Formula	Space group	Theory	Result
tetragonal YSc2Pd9	P4/mmm	r2SCAN	Y-site V_zz -0.02 ×10²¹ V/m²; Sc-site V_zz -0.07 ×10²¹ V/m²; η_Q(Sc) 0.00; unsigned quadrupole coupling constant (QCC) of Sc 0.393 MHz; max. NQR freq. (Sc) 0.084 MHz
tetragonal PaIrPd2	P4/mmm	r2SCAN	Pd-site V_zz -9.85 ×10²¹ V/m²; η_Q(Pd) 0.05; unsigned quadrupole coupling constant (QCC) of Pd 157 MHz; max. NQR freq. (Pd) 47.1 MHz
tetragonal HfZr2Au	P4mm	r2SCAN	Hf-site V_zz 7.83 ×10²¹ V/m²; η_Q(Hf) 0.00; unsigned quadrupole coupling constant (QCC) of Hf 638 MHz; max. NQR freq. (Hf) 137 MHz
hexagonal La3Rh2PdIn3	P-62m	r2SCAN	Pd-site V_zz 1.94 ×10²¹ V/m²; η_Q(Pd) 0.00; unsigned quadrupole coupling constant (QCC) of Pd 30.9 MHz; max. NQR freq. (Pd) 9.28 MHz; In-site V_zz 1.24 ×10²¹ V/m²; η_Q(In) 0.76